Computed values

[r2SCAN+rVV10] Al2TiS4 [C2]: density = 3.13 g/cm³, energy above competing phases = 55 meV/atom, cohesive energy = 4.86 eV/atom, states at Fermi level = 0.13 per eV per atom
[r2SCAN+rVV10] manganese disulfide [P42/nmc, No. 137]: density = 3.15 g/cm³, energy above competing phases = 427 meV/atom, cohesive energy = 3.58 eV/atom, states at Fermi level = 0.46 per eV per atom [experiment: MnS2 (pyrite type (C2), Pa-3): density = 3.465 g/cm³]
[r2SCAN meta-GGA] ZrCu2O5 [P21/m, No. 11]: density = 5.26 g/cm³, energy above competing phases = 197 meV/atom, cohesive energy = 5.06 eV/atom
[r2SCAN meta-GGA] BeP2S6 [Fdd2, No. 43]: density = 2.30 g/cm³, energy above competing phases = 15 meV/atom, cohesive energy = 3.57 eV/atom
[r2SCAN meta-GGA] PtBaTe2 [P4/mbm, No. 127]: density = 7.81 g/cm³, cohesive energy = 4.25 eV/atom
[r2SCAN meta-GGA] RhSrN2 [P4/mmm, No. 123]: density = 5.14 g/cm³, cohesive energy = 4.53 eV/atom, states at Fermi level = 0.289 per eV per atom
[r2SCAN+rVV10] SnNiTe3 [P3, No. 143]: density = 6.83 g/cm³, energy above competing phases = 31 meV/atom, cohesive energy = 3.41 eV/atom, states at Fermi level = 0.42 per eV per atom
[r2SCAN meta-GGA] MgB2N2 [R-3m, No. 166]: density = 3.40 g/cm³, energy above competing phases = 409 meV/atom, cohesive energy = 5.43 eV/atom
[r2SCAN meta-GGA] CaMg8TcC10N20 [P-3m1, No. 164]: density = 2.73 g/cm³, energy above competing phases = 71 meV/atom, cohesive energy = 5.49 eV/atom, states at Fermi level = 0.03 per eV per atom
[r2SCAN+rVV10] GeTeSe4 [P21/m, No. 11]: density = 5.12 g/cm³, energy above competing phases = 31 meV/atom, cohesive energy = 3.02 eV/atom
[r2SCAN+rVV10] GeSb2S7 [P1, No. 1]: density = 3.46 g/cm³, energy above competing phases = 42 meV/atom, cohesive energy = 3.36 eV/atom
[r2SCAN meta-GGA] RuCr6 [P21/m, No. 11]: density = 7.41 g/cm³, energy above competing phases = 25 meV/atom, cohesive energy = 3.86 eV/atom, states at Fermi level = 0.21 per eV per atom
[rev-vdW-DF2] BeBrCl [Cmc21]: density = 3.07 g/cm³, energy above competing phases = 6 meV/atom
[r2SCAN+U] pyroxene MnSrGe2O6: density = 4.87 g/cm³, energy above competing phases = -19 meV/atom
[r2SCAN meta-GGA] Pt2NiSc [P4/mmm, No. 123]: density = 13.90 g/cm³, energy above competing phases = -24 meV/atom, cohesive energy = 5.95 eV/atom, states at Fermi level = 0.51 per eV per atom
[r2SCAN meta-GGA] Ga4Pd2Li3 [P-3m1, No. 164]: density = 6.68 g/cm³, energy above competing phases = -1 meV/atom, cohesive energy = 3.24 eV/atom, states at Fermi level = 0.23 per eV per atom